Simulation summary

Compound & Space group & Theory & Energy relative to the P3121 phase [meV atom⁻¹] \\
\hline
TiO₂ & P6₂22 & Buckingham (force field) & 0.00 \\
Se & C2/m & LDA & 76.41 \\
β-quartz SiO₂ & - & rigid-ion Morse (force field) & 11.91 \\